First-principles data

With r2SCAN meta-GGA, we obtain for a vanadium-on-Si substitution neighboring a Cl-on-C substitution in 4H-silicon carbide (lowest-energy configuration for each charge state) (remark: not checked against measurements) a V$_{rel}$ (q = +3, E$_F$ = VBM) of 12.9 Å³, an Ω$_{rel}$ for q = +3 with E$_F$ at the conduction-band minimum of 14.0 Å³, a rate of change of the formation energy with equibiaxial tensile strain in (001), charge +3, Fermi level at the top of the valence band of -552 meV/%, a rate of change of the formation energy with uniaxial-stress tensile strain along [100], q = +3, Fermi energy at the valence band edge, lowest value over orientations of -223 meV/% and a maximum strain derivative of the defect formation energy over orientations, uniaxial tension along [100], charge state +3, Fermi level at the VBM of -217 meV/%. Calculations on a Sn-on-Al substitution (Sn$_{\mathrm{Al}}$) in rhombohedral perovskite LAO (lowest-energy configuration for each charge state) with HSE06 hybrid DFT (remark: rough, as the host's stress is far from linear; not checked against measurements) yield a V$_{rel}$ (q = -1, E$_F$ = VBM) of 24.0 Å³, an Ω$_{rel}$ for q = -1 with E$_F$ at the conduction-band minimum of 25.4 Å³, a rate of change of the formation energy with equibiaxial tensile strain in (001), charge -1, Fermi level at the top of the valence band of -538 meV/%, a rate of change of the formation energy with uniaxial-stress tensile strain along [100], q = -1, Fermi energy at the valence band edge, lowest value over orientations of -341 meV/% and a maximum strain derivative of the defect formation energy over orientations, uniaxial tension along [100], charge state -1, Fermi level at the VBM of -8 meV/%. Calculations on N on O's site next to Si on La's site in hexagonal La2O3 (space group P-3m1) (in its lowest form at each charge) with DD-r²SCAN (remark: not checked against measurements) yield a V$_{rel}$ (q = +2, E$_F$ = VBM) of -3.8 Å³, an Ω$_{rel}$ for q = +2 with E$_F$ at the conduction-band minimum of -2.8 Å³, a rate of change of the formation energy with equibiaxial tensile strain in (001), charge +2, Fermi level at the top of the valence band of 199 meV/%, a rate of change of the formation energy with uniaxial-stress tensile strain along [100], q = +2, Fermi energy at the valence band edge, lowest value over orientations of -59 meV/% and a maximum strain derivative of the defect formation energy over orientations, uniaxial tension along [100], charge state +2, Fermi level at the VBM of 105 meV/%. Calculations on Sn on Si's site next to Te on Si's site in diamond cubic Si (space group Fd-3m) (in its lowest form at each charge) with HSE06 hybrid DFT yield a V$_{rel}$ (q = +2, E$_F$ = VBM) of 24.7 Å³, an Ω$_{rel}$ for q = +2 with E$_F$ at the conduction-band minimum of 19.0 Å³, a rate of change of the formation energy with equibiaxial tensile strain in (001), charge +2, Fermi level at the top of the valence band of -190 meV/%, a rate of change of the formation energy with uniaxial-stress tensile strain along [110], q = +2, Fermi energy at the valence band edge, lowest value over orientations of -94 meV/% and a maximum strain derivative of the defect formation energy over orientations, uniaxial tension along [110], charge state +2, Fermi level at the VBM of -84 meV/%. With r2SCAN meta-GGA, we obtain for a Te-on-As substitution neighboring a Mg-on-Ga substitution (Te$_{\mathrm{As}}$–Mg$_{\mathrm{Ga}}$) in zinc-blende gallium(III) arsenide (space group F$\bar{4}$3m) (lowest-energy configuration for each charge state) a relaxation volume of the defect with charge 0 of 19.1 Å³, a biaxial strain coefficient of the formation energy, (001) plane, tensile strain positive, charge state q = 0 of -99 meV/%, a dE_f/dε for uniaxial stress ∥ [110] (ε > 0 in tension, q = 0, min. over orientations) of -56 meV/% and a strain derivative of the defect formation energy for uniaxial stress along [110] (tensile strain positive), charge state 0, maximum over defect orientations of -41 meV/%. Calculations on an Y-on-Hf substitution neighboring a Nb-on-Hf substitution (Y$_{\mathrm{Hf}}$–Nb$_{\mathrm{Hf}}$) in monoclinic hafnia (space group P2$_1$/c) (lowest-energy configuration for each charge state) with DD-r²SCAN (remark: not checked against measurements) yield a relaxation volume of the defect with charge 0 of 3.2 Å³, a biaxial strain coefficient of the formation energy, (001) plane, tensile strain positive, charge state q = 0 of -54 meV/% and a strain derivative of the defect formation energy under uniaxial tension along [100], charge state 0 of -17 meV/%. With HSE06 hybrid DFT, we obtain for H in an interstitial position neighboring a Zr-on-Al substitution (H$_{\mathrm{i}}$–Zr$_{\mathrm{Al}}$) in sapphire (aluminum oxide) (lowest-energy configuration for each charge state) (remark: the pair may not be bound; not checked against measurements) a V$_{rel}$ (q = +2, E$_F$ = VBM) of 16.7 Å³, an Ω$_{rel}$ for q = +2 with E$_F$ at the conduction-band minimum of 33.1 Å³, a rate of change of the formation energy with equibiaxial tensile strain in (001), charge +2, Fermi level at the top of the valence band of -152 meV/%, a rate of change of the formation energy with uniaxial-stress tensile strain along [100], q = +2, Fermi energy at the valence band edge, lowest value over orientations of -80 meV/% and a maximum strain derivative of the defect formation energy over orientations, uniaxial tension along [100], charge state +2, Fermi level at the VBM of -6 meV/%. Calculations on N on O's site next to a vacancy of O in HfSiO4 (space group I41/amd) (in its lowest form at each charge) with HSE06 hybrid DFT (remark: not checked against measurements) yield a V$_{rel}$ (q = +1, E$_F$ = VBM) of 2.6 Å³, an Ω$_{rel}$ for q = +1 with E$_F$ at the conduction-band minimum of 6.6 Å³, a rate of change of the formation energy with equibiaxial tensile strain in (001), charge +1, Fermi level at the top of the valence band of -57 meV/%, a rate of change of the formation energy with uniaxial-stress tensile strain along [100], q = +1, Fermi energy at the valence band edge, lowest value over orientations of -90 meV/% and a maximum strain derivative of the defect formation energy over orientations, uniaxial tension along [100], charge state +1, Fermi level at the VBM of 36 meV/%. Calculations on the N self-interstitial neighboring a Ge-on-Ga substitution (N$_{\mathrm{i}}$–Ge$_{\mathrm{Ga}}$) in wurtzite gallium(III) nitride (space group P6$_3$mc) (lowest-energy configuration for each charge state) with DD-r²SCAN (remark: the pair may not be bound; not checked against measurements) yield a V$_{rel}$ (q = +2, E$_F$ = VBM) of 12.8 Å³, an Ω$_{rel}$ for q = +2 with E$_F$ at the conduction-band minimum of 24.8 Å³, a rate of change of the formation energy with equibiaxial tensile strain in (001), charge +2, Fermi level at the top of the valence band of -294 meV/%, a rate of change of the formation energy with uniaxial-stress tensile strain along [100], q = +2, Fermi energy at the valence band edge, lowest value over orientations of -118 meV/% and a maximum strain derivative of the defect formation energy over orientations, uniaxial tension along [100], charge state +2, Fermi level at the VBM of -60 meV/%. Calculations on Li in an interstitial position neighboring a Sn-on-Si substitution (Li$_{\mathrm{i}}$–Sn$_{\mathrm{Si}}$) in quartz (silicon dioxide) (space group P3$_2$21) (lowest-energy configuration for each charge state) with HSE06 hybrid DFT (remark: not checked against measurements) yield a V$_{rel}$ (q = +1, E$_F$ = VBM) of 16.1 Å³, an Ω$_{rel}$ for q = +1 with E$_F$ at the conduction-band minimum of 32.9 Å³, a rate of change of the formation energy with equibiaxial tensile strain in (001), charge +1, Fermi level at the top of the valence band of -80 meV/%, a rate of change of the formation energy with uniaxial-stress tensile strain along [100], q = +1, Fermi energy at the valence band edge, lowest value over orientations of -59 meV/% and a maximum strain derivative of the defect formation energy over orientations, uniaxial tension along [100], charge state +1, Fermi level at the VBM of 3 meV/%. With DD-r²SCAN, we obtain for an As-site vacancy neighboring a Be-on-B substitution (V$_{\mathrm{As}}$–Be$_{\mathrm{B}}$) in cubic boron arsenide (lowest-energy configuration for each charge state) (remark: not checked against measurements) a relaxation volume of the defect with charge 0 of -2.0 Å³, a biaxial strain coefficient of the formation energy, (001) plane, tensile strain positive, charge state q = 0 of 27 meV/%, a dE_f/dε for uniaxial stress ∥ [110] (ε > 0 in tension, q = 0, min. over orientations) of -12 meV/% and a strain derivative of the defect formation energy for uniaxial stress along [110] (tensile strain positive), charge state 0, maximum over defect orientations of 39 meV/%. With DD-r²SCAN, we obtain for the N self-interstitial neighboring an Y-on-Al substitution (N$_{\mathrm{i}}$–Y$_{\mathrm{Al}}$) in wurtzite aluminum nitride (lowest-energy configuration for each charge state) (remark: not checked against measurements) a V$_{rel}$ (q = -1, E$_F$ = VBM) of 22.2 Å³, an Ω$_{rel}$ for q = -1 with E$_F$ at the conduction-band minimum of 15.2 Å³, a rate of change of the formation energy with equibiaxial tensile strain in (001), charge -1, Fermi level at the top of the valence band of -760 meV/%, a rate of change of the formation energy with uniaxial-stress tensile strain along [100], q = -1, Fermi energy at the valence band edge, lowest value over orientations of -271 meV/% and a maximum strain derivative of the defect formation energy over orientations, uniaxial tension along [100], charge state -1, Fermi level at the VBM of -269 meV/%. Calculations on an Ir-on-Ga substitution (Ir$_{\mathrm{Ga}}$) in zinc-blende gallium(III) phosphide (lowest-energy configuration for each charge state) with r2SCAN meta-GGA (remark: the spin is unsure; not checked against measurements) yield a relaxation volume of the defect with charge 0 of -4.7 Å³, a biaxial strain coefficient of the defect formation energy ((001) plane, tensile positive), lowest value over all orientations, charge state 0 of -49 meV/%, a max. slope of formation energy vs. (001) biaxial tensile strain across orientational variants of the defect, charge 0 of 69 meV/%, a dE_f/dε for uniaxial stress ∥ [110] (ε > 0 in tension, q = 0, min. over orientations) of -91 meV/% and a strain derivative of the defect formation energy for uniaxial stress along [110] (tensile strain positive), charge state 0, maximum over defect orientations of 43 meV/%. Calculations on an Al-site vacancy neighboring O in an interstitial position (V$_{\mathrm{Al}}$–O$_{\mathrm{i}}$) in Cu$_2$Al$_3$ (space group P$\bar{3}$m1) (empty 1a site of the Al sublattice) with r2SCAN meta-GGA (remark: only metastable, as the same atoms are lower as a pair) yield a ΔV$_{rel}$, 180-site supercell of 2.8 Å³, a minimum interatomic distance between the defect atom and Al of 1.81 angstrom, a d(O–vac) of 2.40 angstrom and a net atomic charge of the O defect atom from Bader analysis of -1.79 e. Calculations on Pt in an interstitial position (Pt$_{\mathrm{i}}$) in MgO (magnesia) (space group Fm$\bar{3}$m) (ground-state configuration along the migration path) with HSE06 hybrid DFT (remark: not checked against measurements) yield a V$_{rel}$ (q = +2, E$_F$ = VBM) of 34.7 Å³ and an Ω$_{rel}$ for q = +2 with E$_F$ at the conduction-band minimum of 55.4 Å³. Calculations on an Ag-on-Ga substitution (Ag$_{\mathrm{Ga}}$) in CuAu-I ordered In$_{0.5}$Ga$_{0.5}$As (space group P$\bar{4}$m2) (ordered alloy, lowest-energy configuration for each charge state) with r2SCAN meta-GGA (remark: the spin is unsure; not checked against measurements) yield a relaxation volume of the defect with charge 0 of 4.7 Å³, a biaxial strain coefficient of the formation energy, (001) plane, tensile strain positive, charge state q = 0 of -125 meV/% and a slope of the formation energy with tensile strain under uniaxial stress along [100] of the tetragonal cell, charge 0 of -61 meV/%. With DFT (PBEsol), we obtain for Pd on W's site next to a vacancy of W in W (space group Im-3m) (in the lowest form on its migration path) (remark: this method missed its lab check) a defect relaxation volume of -6.8 Å³. Calculations on Sb on Sn's site next to a vacancy of Sn in rutile SnO2 (space group P42/mnm) (in its lowest form at each charge) with DD-r²SCAN (remark: not checked against measurements) yield a V$_{rel}$ (q = -2, E$_F$ = VBM) of 4.4 Å³ and an Ω$_{rel}$ for q = -2 with E$_F$ at the conduction-band minimum of -12.9 Å³. With r2SCAN meta-GGA, we obtain for Pt in an interstitial position (Pt$_{\mathrm{i}}$) in cubic calcium fluoride (ground-state configuration along the migration path) (remark: a rival form or path lies close; not checked against measurements) a relaxation volume of the defect with charge 0 of 31.2 Å³. Calculations on Pt in an interstitial position (Pt$_{\mathrm{i}}$) in zircon (ZrSiO$_4$) (ground-state configuration along the migration path) with r2SCAN meta-GGA (remark: a rival form or path lies close; not checked against measurements) yield a relaxation volume of the defect with charge 0 of 11.9 Å³. With r2SCAN meta-GGA, we obtain for an Y-on-Zr substitution neighboring a C-on-O substitution (Y$_{\mathrm{Zr}}$–C$_{\mathrm{O}}$) in ordered Hf$_{0.5}$Zr$_{0.5}$O$_2$ (space group Pc) (ordered alloy, lowest-energy configuration for each charge state) (remark: not checked against measurements) a V$_{rel}$ (q = +2, E$_F$ = VBM) of 12.2 Å³ and an Ω$_{rel}$ for q = +2 with E$_F$ at the conduction-band minimum of 16.3 Å³. With r2SCAN meta-GGA, we obtain for a Rh-site vacancy neighboring C in an interstitial position (V$_{\mathrm{Rh}}$–C$_{\mathrm{i}}$) in Rh$_2$Si (space group Pnma) (Rh vacancy at Wyckoff 4c, nearest Si neighbor at 2.47 Å) a ΔV$_{rel}$, 192-site supercell of 5.3 Å³, a minimum interatomic distance between the defect atom and Si of 1.86 angstrom, a d(C–vac) of 2.00 angstrom and a net atomic charge of the C defect atom from Bader analysis of -1.11 e. Calculations on Ti in an interstitial position (Ti$_{\mathrm{i}}$) in ZB indium(III) phosphide (ground-state configuration along the migration path) with DFT (PBEsol) (remark: the same calculation in r2SCAN missed its lab check) yield a V$_{rel}$ (q = +4, E$_F$ = VBM) of 28.8 Å³ and an Ω$_{rel}$ for q = +4 with E$_F$ at the conduction-band minimum of 80.2 Å³. Calculations on Ag on Zn's site in zinc-blende ZnS (space group F-43m) (in its lowest form at each charge) with r2SCAN meta-GGA (remark: not checked against measurements) yield a V$_{rel}$ (q = +1, E$_F$ = VBM) of 7.3 Å³, an Ω$_{rel}$ for q = +1 with E$_F$ at the conduction-band minimum of 16.6 Å³, a lower bound over defect orientations of the formation energy change per unit tensile biaxial strain in the (001) plane, charge +1, Fermi level at VBM of -50 meV/%, a largest (most positive) strain derivative of the formation energy among defect orientations, (001) biaxial tension, charge state +1, Fermi level at the valence band maximum of -18 meV/%, a rate of change of the formation energy with uniaxial-stress tensile strain along [110], q = +1, Fermi energy at the valence band edge, lowest value over orientations of -26 meV/% and a maximum strain derivative of the defect formation energy over orientations, uniaxial tension along [110], charge state +1, Fermi level at the VBM of -9 meV/%.